Computed values

r2SCAN run on tetragonal Mg8NiIn5 (space group I-4, tetragonal) finished: mean Mg Bader volume = 8.4 Å3, mean Ni Bader volume = 46.2 Å3, mean In Bader volume = 40.3 Å3
r2SCAN run on CaCu2Ge2 (space group I4/mmm) finished: average net Bader charge per Ca atom = 1.40 e, average net Bader charge per Cu atom = -0.14 e, average net Bader charge per Ge atom = -0.56 e
r2SCAN run on monoclinic Na2NiRh2Se6 (space group C2/m, monoclinic) finished: magnitude of CQ(Ni) = 7.55 MHz, highest Ni NQR frequency = 4.28 MHz, Vzz at the Rh nucleus = 3.59 ×10²¹ V/m², Rh quadrupolar asymmetry parameter ηQ = 0.35
r2SCAN run on monoclinic CaAgSn3 (space group Cm, monoclinic) finished: ratio of absorption cross-section to particle volume for a small sphere suspended in water at wavelengths of 400 to 700 nm = 11 μm²/μm³, ratio of absorption cross-section to particle volume for a small sphere suspended in water at wavelengths of 700 to 1350 nm = 3.9 μm²/μm³
r2SCAN run on monoclinic NaRhP2O7 (space group P2_1, monoclinic) finished: shortest P–O distance = 1.51 Å, shortest Rh–O distance = 2.02 Å, shortest Na–O distance = 2.29 Å
r2SCAN run on Rb2GeB4O9 (space group P21) finished: electron effective mass = 0.60 mₑ
r2SCAN run on orthorhombic Ba2Au2In (space group Cmmm, orthorhombic) finished: ωp = 3.99 eV, rms electron group velocity at EF = 5.53 ×10⁵ m/s, ρ·λ = 18.4 ×10⁻¹⁶ Ω m², minimum plasma frequency = 3.69 eV, maximum Drude plasma frequency = 4.39 eV, best-axis ρλ = 15.3 ×10⁻¹⁶ Ω m²
r2SCAN run on Sr3Zn2Ge2 (space group C2/m) finished: elastic stiffness constant C46 = 0.6 GPa